DFT results

Formula  Symmetry  System  Method  Remark  Result
V2In  I4/mmm  (110) face, 4.5 Å thin film  optB88-vdW  -  vacuum work function 4.69 eV
Hg3Se2Te  Pmm2  In(Hg) (site 4 of 4), substituted fraction x = 1/12  hybrid DFT (HSE06)  doubtful  energy of substitution -0.45 eV
Cd3Zn2SeTe4  F222  P(Te) (next to 2 Cd and 2 Zn), substituted fraction x = 1/12  DFT (LDA)  doubtful: it includes the strain energy of another functional's geometry  energy of substitution 1.26 eV
LN-type zinc metastannate  -  Mn(Sn), substituted fraction x = 1/8  PBEsol+DMFT  -  long-time d-shell moment in the paramagnet (maximum over sites) 3.027 μB; largest unscreened (instantaneous) d-shell local moment 3.217 μB
MnAu2Zn  Fm-3m  (110) face, 8.9 Å thin film  r2SCAN+rVV10  -  near-Fermi-level density of states (DOS, window half-width ≈ 0.2 eV) 0.391 states/eV per atom; largest on-site spin moment 4.465 μB
tellurium  Pm-3m  -  DFT (LDA)  -  near-Fermi-level density of states (DOS, window half-width ≈ 0.4 eV) 0.585 states/eV per atom
GaPSe4  P-42c  Sn(Ga), substituted fraction x = 1/4  r2SCAN+D3(BJ)  -  total spin moment ms of the cell 1 μB; largest on-site spin moment 0.153 μB
Y2Hf3Zn2  R3m  In(Zn) (next to 4 Hf, 4 Y and 3 Zn), substituted fraction x = 1/8  rev-vdW-DF2  -  near-Fermi-level density of states (DOS, window half-width ≈ 0.4 eV) 0.752 states/eV per atom